F-43m GaP(111)B on P-3m1 CaZn2P2(0001)
functional: r²SCAN+rVV10
work of separation: 1.23 J/m²
shortest distance across: 2.24 Å
interface dipole: -0.201 eV

As2Se3(010) grown on TmNiSb(110)
functional: r²SCAN+rVV10
work of separation: 1.26 J/m²
shortest distance across: 2.33 Å
interface dipole: 0.875 eV

Pnma CaTiO3(001) on P21/c La2Si2O7(011)
functional: r²SCAN+rVV10
work of separation: 0.940 J/m²
shortest distance across: 2.30 Å
interface dipole: 0.226 eV

TiH2(101) grown on Cu(111), coincidence cell 3
functional: r²SCAN+rVV10
work of separation: 2.35 J/m²
shortest distance across: 1.74 Å
contact potential: -0.746 eV

Ge(111) grown on RuSi(100)
functional: r²SCAN+rVV10
work of separation: 2.40 J/m²
shortest distance across: 2.40 Å
interface dipole: 0.159 eV

MgAl2Se4(0001) grown on NaErS2(0001)
functional: r²SCAN+rVV10
work of separation: 0.261 J/m²
shortest distance across: 3.24 Å
interface dipole: 0.465 eV

P-4m2 HgCdTe2(100) [zincblende (110)] on Pm-3m SrTiO3(110)
functional: r²SCAN+rVV10
work of separation: 0.389 J/m²
shortest distance across: 2.22 Å
interface dipole: 0.397 eV

Cmce LaOS(110) on P42/nmc HfO2(101)
functional: r²SCAN+rVV10
work of separation: 0.828 J/m²
shortest distance across: 2.49 Å
interface dipole: -0.788 eV

CoPt(001) grown on ZnRh2O4(100)
functional: r²SCAN+rVV10
remark: this method failed a lab check: work of separation
work of separation: 3.75 J/m²

InSb(110) grown on OsSi(110)
functional: r²SCAN+rVV10
work of separation: 2.00 J/m²
shortest distance across: 2.73 Å
interface dipole: -1.39 eV

Im-3m Mo(110) on Im-3m W(110), fit 2
functional: r²SCAN+rVV10
work of separation: 6.49 J/m²
shortest distance across: 2.72 Å
contact potential: -0.320 eV

Fm-3m PbTe(110) on C2/c Y2SiO5(20-1), fit 4
functional: r²SCAN+rVV10
work of separation: 0.741 J/m²
shortest distance across: 2.33 Å
interface dipole: 0.787 eV